We ran PBE+D3(BJ) on W3MoTe3Se5 (Pm, no. 6) (remark: doubtful) and found that its conventional unit cell angle β is 93.35 °.